monoclinic Ni<sub>8</sub>SnGe [C2/m] by PBEsol → formation energy from the elements 0.0 eV atom⁻¹
tetragonal MoW<sub>3</sub>S<sub>12</sub> [P4] by rVV10 → conduction-band effective mass 0.42 mₑ